{"compound": "C₁₁H₁₁NO₅", "space_group": "P-1, triclinic", "method": "r2SCAN+rVV10", "E(VB) − E(VB−1) [eV]": 0.02}
{"compound": "InNbTeO₅(TeO₃)", "space_group": "Pca2₁, orthorhombic", "method": "r2SCAN", "E(VB) − E(VB−1) [eV]": 0.35}
{"compound": "BAsSe₄", "space_group": "I-4, tetragonal", "method": "r2SCAN+rVV10", "E(VB) − E(VB−1) [eV]": 0.49}
{"compound": "LiTiCoSn", "space_group": "F-43m", "method": "r2SCAN", "E(VB) − E(VB−1) [eV]": 0.00}
{"compound": "ScVNi₂Sn₂", "space_group": "Pmn2₁, orthorhombic", "method": "r2SCAN", "E(VB) − E(VB−1) [eV]": 0.00}
{"compound": "C₁₈H₂₈Br₂O₂", "space_group": "P-1, triclinic", "method": "r2SCAN+rVV10", "E(VB) − E(VB−1) [eV]": 0.96}
{"compound": "Rb2BaPa2O7", "space_group": "I4/mmm", "method": "r2SCAN", "E(VB) − E(VB−1) [eV]": 0.10}
{"compound": "K₄Y₃ScS₈", "space_group": "R-3m, rhombohedral", "method": "r2SCAN+rVV10", "E(VB) − E(VB−1) [eV]": 0.00}
{"compound": "C₄H₁₄N₂O₆P₂Zn₂", "space_group": "P2₁/c, monoclinic", "method": "r2SCAN+rVV10", "E(VB) − E(VB−1) [eV]": 0.00}
{"compound": "Sr2SnSeS3", "space_group": "Ama2", "method": "r2SCAN+rVV10", "E(VB) − E(VB−1) [eV]": 0.28}
{"compound": "Na2SnGeP2", "space_group": "P3m1", "method": "r2SCAN+rVV10", "E(VB) − E(VB−1) [eV]": 0.25}
{"compound": "BaLa₂S₄", "space_group": "I-42d, tetragonal", "method": "r2SCAN+rVV10", "E(VB) − E(VB−1) [eV]": 0.00}
{"compound": "CsSrInBr₆", "space_group": "P312, trigonal", "method": "r2SCAN+rVV10", "E(VB) − E(VB−1) [eV]": 0.00}
{"compound": "ZrSnO4", "space_group": "C2/c", "method": "r2SCAN", "E(VB) − E(VB−1) [eV]": 0.07}
{"compound": "Cs2La2CeSe6", "space_group": "C2/m", "method": "r2SCAN+rVV10", "E(VB) − E(VB−1) [eV]": 0.00}
{"compound": "3R-WS₂", "method": "r2SCAN+rVV10", "E(VB) − E(VB−1) [eV]": 2.29}
{"compound": "CsNa2CuO2", "space_group": "I4/mmm", "method": "r2SCAN", "E(VB) − E(VB−1) [eV]": 0.00}
{"compound": "K₃Nd(C₂O₄)₃·3H₂O", "space_group": "P-1, triclinic", "method": "r2SCAN+rVV10", "E(VB) − E(VB−1) [eV]": 0.00}
{"compound": "CsGaAl₂Cl₈", "space_group": "R-3, rhombohedral", "method": "r2SCAN+rVV10", "E(VB) − E(VB−1) [eV]": 0.98}
{"compound": "TlSrF₃", "space_group": "R3c, rhombohedral", "method": "r2SCAN", "E(VB) − E(VB−1) [eV]": 0.00}
{"compound": "KTl₃Be₂F₈", "space_group": "P-3m1, trigonal", "method": "r2SCAN", "E(VB) − E(VB−1) [eV]": 0.00}
{"compound": "Lu₆Si₄O₁₇", "space_group": "P2/c, monoclinic", "method": "r2SCAN", "E(VB) − E(VB−1) [eV]": 0.19}
{"compound": "KYP₄O₁₂", "space_group": "C2/c, monoclinic", "method": "r2SCAN", "E(VB) − E(VB−1) [eV]": 0.01}
{"compound": "Pr₂MoO₆", "space_group": "I4₁/acd, tetragonal", "method": "r2SCAN", "E(VB) − E(VB−1) [eV]": 0.00}